First-principles data

Pd3AuSn2Sb6 [R-3], neutral Sb-on-Sn antisite, 24-atom cell, from the pure elements by r2SCAN -> defect formation energy -0.28 eV
Pd₄Ag [R3̄m], neutral Pd vacancy (next to 3 Ag and 9 Pd), 35-atom host supercell, Pd-rich regime by HSE06 (remark: doubtful: it includes the strain energy of another functional's geometry) -> defect formation energy 1.28 eV
Ti₄GaSiC₂ [P6̄m2], neutral Si on the C site, pure-element reservoirs, 32-atom supercell by PET-OMat-S (machine-learned potential) -> defect formation energy 3.73 eV
Sc₂SiO₅ [I4₁/amd], neutral Si vacancy, pure-element reservoirs, 32-atom supercell by BEEF-vdW (remark: doubtful: it includes the strain energy of another functional's geometry) -> defect formation energy 15.12 eV
Pt₇Sn [Fm3̄m], neutral Pt vacancy (next to 12 Pt), 32-atom host supercell, Pt-rich regime by r2SCAN (remark: doubtful) -> defect formation energy 1.15 eV
NaSrLaBr₆ [P3], neutral native La interstitial, pure-element reservoirs, 27-atom supercell by PBEsol -> defect formation energy 1.90 eV
Na2LiRhH6 [P-3m1], neutral Li interstitial, 60-atom cell, from the pure elements by HSE06 (remark: doubtful: it includes the strain energy of another functional's geometry) -> defect formation energy 0.75 eV
La₂Pd₆B [P3̄m1], neutral Pd on the La site, pure-element reservoirs, 27-atom supercell by MS0 (remark: doubtful: it includes the strain energy of another functional's geometry) -> defect formation energy 3.31 eV